Relaxed structures from a DFT study of NO adsorbed on Mo(110) precovered with 2.3 (Cp) per nm²

They can include metastable forms and reference structures, such as a clean host or a free molecule. Learned potentials proposed many of the starting structures, and made any amorphous part.

A slab (C20H20Mo100NO), relaxed in rev-vdW-DF2 with the first 50 atoms held:
142
Lattice="13.6343 0 0 -4.5448 12.8545 0 0 0 22.5" pbc="T T F"
Mo 0 0 6
Mo 2.727 0 6
Mo 5.454 0 6
Mo 8.181 0 6
Mo 10.907 0 6
Mo -0.909 2.571 6
Mo 1.818 2.571 6
Mo 4.545 2.571 6
Mo 7.272 2.571 6
Mo 9.998 2.571 6
Mo -1.818 5.142 6
Mo 0.909 5.142 6
Mo 3.636 5.142 6
Mo 6.363 5.142 6
Mo 9.089 5.142 6
Mo -2.727 7.713 6
Mo 0 7.713 6
Mo 2.727 7.713 6
Mo 5.454 7.713 6
Mo 8.181 7.713 6
Mo -3.636 10.284 6
Mo -0.909 10.284 6
Mo 1.818 10.284 6
Mo 4.545 10.284 6
Mo 7.272 10.284 6
Mo 0.909 1.286 8.226
Mo 3.636 1.286 8.226
Mo 6.363 1.286 8.226
Mo 9.089 1.286 8.226
Mo 11.816 1.286 8.226
Mo 0 3.856 8.226
Mo 2.727 3.856 8.226
Mo 5.454 3.856 8.226
Mo 8.181 3.856 8.226
Mo 10.907 3.856 8.226
Mo -0.909 6.427 8.226
Mo 1.818 6.427 8.226
Mo 4.545 6.427 8.226
Mo 7.272 6.427 8.226
Mo 9.999 6.427 8.226
Mo -1.818 8.998 8.226
Mo 0.909 8.998 8.226
Mo 3.636 8.998 8.226
Mo 6.363 8.998 8.226
Mo 9.089 8.998 8.226
Mo -2.727 11.569 8.226
Mo 0 11.569 8.226
Mo 2.727 11.569 8.226
Mo 5.454 11.569 8.226
Mo 8.181 11.569 8.226
Mo 0.012 0.018 10.44
Mo 7.244 2.548 10.389
Mo 1.841 2.57 10.426
Mo 3.601 5.144 10.429
Mo -2.703 7.71 10.418
Mo -0.917 10.284 10.436
Mo 7.28 10.297 10.402
Mo 0.896 12.828 10.448
Mo 8.17 0.014 10.456
Mo -0.905 2.581 10.467
Mo 4.554 2.568 10.469
Mo 9.999 2.57 10.496
Mo 0.885 5.148 10.476
Mo 6.358 5.142 10.484
Mo 11.786 5.138 10.458
Mo 9.067 5.15 10.461
Mo 0.014 7.726 10.452
Mo 2.738 7.708 10.473
Mo 5.458 7.707 10.467
Mo 8.188 7.704 10.465
Mo -3.634 10.281 10.473
Mo 1.84 10.274 10.457
Mo 4.543 10.302 10.457
Mo -1.817 12.853 10.452
Mo 6.381 12.85 10.467
Mo 2.71 3.842 12.54
Mo 9.107 8.985 12.511
Mo 5.432 11.602 12.549
Mo 0.91 1.256 12.615
Mo 9.12 1.256 12.552
Mo -0.014 3.831 12.563
Mo 8.111 3.832 12.597
Mo 5.447 3.896 12.556
Mo 4.526 6.403 12.627
Mo 9.95 6.412 12.601
Mo 0.875 8.931 12.611
Mo 6.376 8.994 12.556
Mo 0.011 11.612 12.591
Mo 3.677 1.274 12.669
Mo 6.397 1.335 12.68
Mo 11.861 1.295 12.727
Mo 10.933 3.822 12.689
Mo -0.97 6.385 12.667
Mo 1.777 6.448 12.707
Mo -1.793 8.987 12.653
Mo 8.162 11.547 12.677
Mo -2.747 11.575 12.662
Mo 2.679 11.557 12.698
Mo 3.691 9.063 12.764
Mo 7.199 6.531 12.887
N 9.356 4.733 13.858
O 8.909 6.036 14.369
C 1.008 0.163 14.645
C -0.339 8.67 14.624
C 1.199 11.86 14.619
C -0.06 12.696 14.637
C -0.243 1.002 14.655
C 4.93 1.253 14.739
C 5.61 6.765 14.71
C -1.492 7.746 14.724
C 0.897 7.8 14.658
C 6.429 8.011 14.663
C 5.441 9.156 14.659
C -3.99 11.605 14.722
C 2.327 12.816 14.738
C 12.253 0.059 14.761
C 0.417 6.403 14.755
C 4.176 7.175 14.77
C 6.361 1.296 14.929
C -1.018 6.397 14.91
C 4.095 8.636 14.896
C 8.212 11.566 14.913
H 4.295 2.049 15.143
H -2.471 8.043 15.107
H 5.721 10.107 15.124
H -3.363 10.804 15.13
H 3.303 12.528 15.14
H 11.289 0.349 15.188
H 1.023 5.592 15.171
H -0.339 9.575 15.241
H 1.216 10.952 15.23
H 1.836 0.49 15.282
H -0.247 1.915 15.257
H -1.605 5.59 15.346
H 5.929 5.926 15.336
H 3.47 6.538 15.309
H 1.715 8.118 15.306
H 7.303 8.103 15.319
H -0.881 12.355 15.276
H 6.907 2.111 15.398
H 7.682 10.759 15.416
H 3.417 9.133 15.597

A slab (C20H20Mo100NO), relaxed in rev-vdW-DF2 with the first 50 atoms held:
142
Lattice="13.6343 0 0 -4.5448 12.8545 0 0 0 22.5" pbc="T T F"
Mo 0 0 6
Mo 2.727 0 6
Mo 5.454 0 6
Mo 8.181 0 6
Mo 10.907 0 6
Mo -0.909 2.571 6
Mo 1.818 2.571 6
Mo 4.545 2.571 6
Mo 7.272 2.571 6
Mo 9.998 2.571 6
Mo -1.818 5.142 6
Mo 0.909 5.142 6
Mo 3.636 5.142 6
Mo 6.363 5.142 6
Mo 9.089 5.142 6
Mo -2.727 7.713 6
Mo 0 7.713 6
Mo 2.727 7.713 6
Mo 5.454 7.713 6
Mo 8.181 7.713 6
Mo -3.636 10.284 6
Mo -0.909 10.284 6
Mo 1.818 10.284 6
Mo 4.545 10.284 6
Mo 7.272 10.284 6
Mo 0.909 1.286 8.226
Mo 3.636 1.286 8.226
Mo 6.363 1.286 8.226
Mo 9.089 1.286 8.226
Mo 11.816 1.286 8.226
Mo 0 3.856 8.226
Mo 2.727 3.856 8.226
Mo 5.454 3.856 8.226
Mo 8.181 3.856 8.226
Mo 10.907 3.856 8.226
Mo -0.909 6.427 8.226
Mo 1.818 6.427 8.226
Mo 4.545 6.427 8.226
Mo 7.272 6.427 8.226
Mo 9.999 6.427 8.226
Mo -1.818 8.998 8.226
Mo 0.909 8.998 8.226
Mo 3.636 8.998 8.226
Mo 6.363 8.998 8.226
Mo 9.089 8.998 8.226
Mo -2.727 11.569 8.226
Mo 0 11.569 8.226
Mo 2.727 11.569 8.226
Mo 5.454 11.569 8.226
Mo 8.181 11.569 8.226
Mo 0.015 0.031 10.388
Mo 2.707 0.001 10.442
Mo 1.832 2.577 10.432
Mo 4.543 2.558 10.446
Mo 7.277 2.571 10.45
Mo 9.986 2.594 10.438
Mo 6.344 5.127 10.445
Mo 11.811 5.136 10.421
Mo 0.013 7.719 10.442
Mo 5.465 7.683 10.425
Mo 8.177 7.731 10.448
Mo -0.905 10.287 10.441
Mo 1.831 10.294 10.404
Mo 8.208 0.01 10.451
Mo 10.917 0.005 10.485
Mo -0.905 2.561 10.468
Mo 0.91 5.142 10.489
Mo 3.622 5.136 10.466
Mo 9.074 5.161 10.468
Mo -2.712 7.704 10.481
Mo 2.75 7.703 10.462
Mo 4.543 10.282 10.487
Mo 7.256 10.292 10.459
Mo 9.997 10.28 10.489
Mo 0.91 12.848 10.47
Mo 10.885 3.851 12.548
Mo 3.641 8.938 12.523
Mo -0.052 11.558 12.542
Mo 6.402 1.257 12.642
Mo 11.803 1.268 12.571
Mo -0.066 3.844 12.565
Mo 5.496 3.891 12.6
Mo 10.009 6.439 12.552
Mo 0.89 8.967 12.565
Mo 6.373 9.022 12.601
Mo -2.679 11.551 12.558
Mo 8.219 11.656 12.599
Mo 9.072 1.246 12.65
Mo 0.899 1.276 12.682
Mo 3.63 1.274 12.65
Mo 2.698 3.811 12.688
Mo 8.153 3.885 12.67
Mo -0.925 6.391 12.719
Mo 4.559 6.403 12.686
Mo 1.818 6.461 12.702
Mo 7.283 6.478 12.67
Mo -1.779 9.011 12.715
Mo 9.121 8.973 12.658
Mo 2.687 11.511 12.672
Mo 5.401 11.583 12.83
N 7.825 10.149 13.848
O 6.458 10.14 14.345
C 0.962 2.989 14.615
C 6.584 4.183 14.642
C 5.366 5.069 14.642
C 1.059 7.925 14.624
C -0.166 8.805 14.637
C 9.131 0.018 14.697
C 6.742 0.124 14.71
C 7.961 0.969 14.659
C 7.753 5.094 14.728
C 5.859 6.459 14.747
C 2.353 1.14 14.788
C 3.2 2.343 14.756
C 2.327 3.526 14.812
C 0.569 6.529 14.753
C -1.328 7.899 14.777
C 4.007 11.502 14.777
C 0.961 1.544 14.857
H 0.071 3.583 14.901
C 7.291 6.452 14.912
C 2.567 11.596 14.901
C -0.863 6.542 14.955
H 5.782 0.492 15.093
H 8.723 4.779 15.126
H 5.256 7.279 15.145
H 2.7 0.186 15.188
H 4.188 2.358 15.223
H 1.18 5.742 15.198
H -2.28 8.223 15.207
H 1.927 8.24 15.213
H -0.14 9.729 15.223
H 4.545 10.676 15.248
H 9.976 0.277 15.342
H 8.015 1.857 15.296
H 6.557 3.296 15.283
H 4.515 4.766 15.256
H 0.19 0.997 15.398
H 7.865 7.259 15.363
H 1.948 10.852 15.401
H 2.534 4.34 15.514
H -1.425 5.76 15.464

A slab (C20H20Mo100NO), relaxed in rev-vdW-DF2 with the first 50 atoms held:
142
Lattice="13.6343 0 0 -4.5448 12.8545 0 0 0 22.5" pbc="T T F"
Mo 0 0 6
Mo 2.727 0 6
Mo 5.454 0 6
Mo 8.181 0 6
Mo 10.907 0 6
Mo -0.909 2.571 6
Mo 1.818 2.571 6
Mo 4.545 2.571 6
Mo 7.272 2.571 6
Mo 9.998 2.571 6
Mo -1.818 5.142 6
Mo 0.909 5.142 6
Mo 3.636 5.142 6
Mo 6.363 5.142 6
Mo 9.089 5.142 6
Mo -2.727 7.713 6
Mo 0 7.713 6
Mo 2.727 7.713 6
Mo 5.454 7.713 6
Mo 8.181 7.713 6
Mo -3.636 10.284 6
Mo -0.909 10.284 6
Mo 1.818 10.284 6
Mo 4.545 10.284 6
Mo 7.272 10.284 6
Mo 0.909 1.286 8.226
Mo 3.636 1.286 8.226
Mo 6.363 1.286 8.226
Mo 9.089 1.286 8.226
Mo 11.816 1.286 8.226
Mo 0 3.856 8.226
Mo 2.727 3.856 8.226
Mo 5.454 3.856 8.226
Mo 8.181 3.856 8.226
Mo 10.907 3.856 8.226
Mo -0.909 6.427 8.226
Mo 1.818 6.427 8.226
Mo 4.545 6.427 8.226
Mo 7.272 6.427 8.226
Mo 9.999 6.427 8.226
Mo -1.818 8.998 8.226
Mo 0.909 8.998 8.226
Mo 3.636 8.998 8.226
Mo 6.363 8.998 8.226
Mo 9.089 8.998 8.226
Mo -2.727 11.569 8.226
Mo 0 11.569 8.226
Mo 2.727 11.569 8.226
Mo 5.454 11.569 8.226
Mo 8.181 11.569 8.226
Mo 2.749 0.013 10.438
Mo 4.527 2.598 10.445
Mo 7.258 2.567 10.434
Mo 12.721 2.554 10.444
Mo 0.906 5.147 10.415
Mo 9.101 5.158 10.441
Mo -2.697 7.708 10.437
Mo 2.725 7.707 10.41
Mo -0.926 10.292 10.447
Mo 4.53 10.26 10.447
Mo 9.992 10.277 10.439
Mo 6.352 12.846 10.403
Mo 5.468 0.008 10.461
Mo 1.803 2.589 10.49
Mo 9.99 2.554 10.48
Mo -1.795 5.131 10.464
Mo 6.381 5.131 10.451
Mo 3.627 5.16 10.457
Mo 0.017 7.715 10.455
Mo 5.469 7.696 10.463
Mo 8.181 7.727 10.463
Mo 1.8 10.292 10.46
Mo 7.248 10.296 10.473
Mo 3.648 12.839 10.473
Mo 9.083 12.851 10.489
Mo 9.053 1.27 12.533
Mo 5.418 3.852 12.548
Mo 4.6 6.406 12.538
Mo -1.819 8.954 12.535
Mo 0.876 9.041 12.525
Mo 9.076 8.997 12.549
Mo 8.161 11.56 12.526
Mo 6.372 1.286 12.551
Mo 9.982 6.411 12.619
Mo 1.844 6.492 12.632
Mo 3.665 9.033 12.584
Mo 3.635 1.256 12.65
Mo 11.797 1.304 12.684
Mo -0.027 3.849 12.718
Mo 8.125 3.828 12.698
Mo 2.696 3.89 12.667
Mo 10.804 3.925 12.663
Mo -0.869 6.38 12.669
Mo 7.301 6.433 12.714
Mo 6.327 8.988 12.709
Mo -2.726 11.499 12.696
Mo 2.725 11.527 12.711
Mo 0.006 11.604 12.703
Mo 5.467 11.604 12.691
Mo 1.023 1.18 12.757
N -0.373 2.164 13.869
C 1.309 4.314 14.642
C 10.088 5.257 14.646
C 8.863 6.135 14.648
C 4.746 9.265 14.637
C 3.516 10.141 14.634
C 3.755 0.079 14.653
C 2.479 0.89 14.682
O 12.236 1.664 14.679
C 9.602 3.858 14.739
C 0.016 5.095 14.674
C 2.406 5.301 14.723
C 0.418 6.523 14.711
C -1.212 11.512 14.731
C 7.7 5.217 14.75
C 5.904 10.184 14.756
C 4.001 11.538 14.756
C -3.185 12.769 14.787
C 8.172 3.863 14.937
C 1.849 6.619 14.88
C -2.64 11.438 14.932
C 5.435 11.537 14.937
H 10.231 3.043 15.118
H 3.398 5.053 15.108
H -0.236 7.314 15.096
H -0.557 10.724 15.119
H 0.392 0.176 15.223
H 6.738 5.532 15.166
H 4.732 8.354 15.245
H 2.659 9.827 15.242
H 6.868 9.868 15.168
H 3.387 12.34 15.177
H 4.588 0.419 15.276
H 2.466 1.772 15.329
H 1.351 3.411 15.257
H 10.934 5.564 15.266
H 8.884 7.04 15.263
H 2.37 7.469 15.314
H 7.606 3.069 15.421
H -0.761 4.744 15.361
H -3.156 10.61 15.414
H 6.01 12.341 15.393

A slab (C20H20Mo100NO), relaxed in rev-vdW-DF2 with the first 50 atoms held:
142
Lattice="13.6343 0 0 -4.5448 12.8545 0 0 0 22.5" pbc="T T F"
Mo 0 0 6
Mo 2.727 0 6
Mo 5.454 0 6
Mo 8.181 0 6
Mo 10.907 0 6
Mo -0.909 2.571 6
Mo 1.818 2.571 6
Mo 4.545 2.571 6
Mo 7.272 2.571 6
Mo 9.998 2.571 6
Mo -1.818 5.142 6
Mo 0.909 5.142 6
Mo 3.636 5.142 6
Mo 6.363 5.142 6
Mo 9.089 5.142 6
Mo -2.727 7.713 6
Mo 0 7.713 6
Mo 2.727 7.713 6
Mo 5.454 7.713 6
Mo 8.181 7.713 6
Mo -3.636 10.284 6
Mo -0.909 10.284 6
Mo 1.818 10.284 6
Mo 4.545 10.284 6
Mo 7.272 10.284 6
Mo 0.909 1.286 8.226
Mo 3.636 1.286 8.226
Mo 6.363 1.286 8.226
Mo 9.089 1.286 8.226
Mo 11.816 1.286 8.226
Mo 0 3.856 8.226
Mo 2.727 3.856 8.226
Mo 5.454 3.856 8.226
Mo 8.181 3.856 8.226
Mo 10.907 3.856 8.226
Mo -0.909 6.427 8.226
Mo 1.818 6.427 8.226
Mo 4.545 6.427 8.226
Mo 7.272 6.427 8.226
Mo 9.999 6.427 8.226
Mo -1.818 8.998 8.226
Mo 0.909 8.998 8.226
Mo 3.636 8.998 8.226
Mo 6.363 8.998 8.226
Mo 9.089 8.998 8.226
Mo -2.727 11.569 8.226
Mo 0 11.569 8.226
Mo 2.727 11.569 8.226
Mo 5.454 11.569 8.226
Mo 8.181 11.569 8.226
Mo -0.888 2.56 10.445
Mo 11.814 5.127 10.448
Mo 9.069 5.17 10.437
Mo 0.017 7.722 10.441
Mo 8.186 7.738 10.418
Mo -3.629 10.264 10.433
Mo 1.817 10.304 10.44
Mo -1.833 12.842 10.441
Mo 0.878 12.829 10.412
Mo 10.897 0.021 10.453
Mo 13.626 0.001 10.469
Mo 1.838 2.559 10.455
Mo 4.573 2.562 10.465
Mo 7.293 2.567 10.459
Mo 9.996 2.581 10.478
Mo 3.617 5.131 10.451
Mo 6.35 5.138 10.51
Mo 0.894 5.151 10.453
Mo -2.707 7.695 10.458
Mo 2.746 7.726 10.462
Mo 5.481 7.704 10.465
Mo -0.917 10.271 10.459
Mo 4.548 10.281 10.462
Mo 7.255 10.308 10.456
Mo 3.645 12.845 10.479
Mo 0.029 3.814 12.542
Mo 2.697 3.862 12.536
Mo 10.934 3.881 12.539
Mo 9.13 8.973 12.536
Mo 6.379 1.245 12.57
Mo 8.198 3.853 12.644
Mo 9.961 6.422 12.55
Mo 6.32 8.902 12.62
Mo 0.892 8.984 12.611
Mo 3.652 9.017 12.58
Mo 8.151 11.475 12.579
Mo -2.708 11.578 12.613
Mo -0.018 11.598 12.65
Mo 2.707 11.575 12.56
Mo 0.922 1.232 12.695
Mo 3.649 1.312 12.663
Mo 11.824 1.295 12.673
Mo 5.468 3.923 12.711
Mo -0.93 6.387 12.707
Mo 1.766 6.447 12.692
Mo 4.441 6.361 12.69
Mo 7.37 6.46 12.75
Mo -1.788 8.956 12.675
Mo 5.467 11.58 12.739
Mo 9.151 1.304 12.828
N 6.774 2.682 13.891
O 8.158 2.715 14.364
C 5.009 7.954 14.52
C 1.044 7.821 14.644
C 6.523 7.762 14.617
C -1.635 11.868 14.649
C -2.856 12.749 14.648
C 0.546 6.425 14.749
C -1.345 7.794 14.747
C -0.174 8.705 14.65
C 7.054 11.899 14.672
C -0.468 12.776 14.739
C 9.526 0.086 14.841
C 11.875 0.501 14.759
C 10.549 1.155 14.781
C 2.185 1.287 14.752
C 5.426 5.648 14.799
C 6.746 6.308 14.835
C 4.384 6.653 14.844
C 3.619 1.276 14.915
C -0.888 6.438 14.944
C 5.643 11.645 14.927
H 4.545 8.845 14.976
H 7.804 11.15 14.984
H -2.314 8.112 15.143
H 0.505 12.464 15.129
H 1.584 2.104 15.162
H 1.147 5.61 15.163
H 7.133 8.456 15.21
H 8.547 0.254 15.293
H 10.395 2.098 15.31
H 5.279 4.661 15.252
H 1.898 8.135 15.252
H -0.143 9.597 15.282
H -1.661 10.973 15.277
H -3.708 12.435 15.258
H 12.672 0.879 15.405
H 4.214 2.075 15.354
H -1.458 5.653 15.436
H 3.471 6.561 15.433
H 7.53 5.949 15.508
H 5.254 10.804 15.5
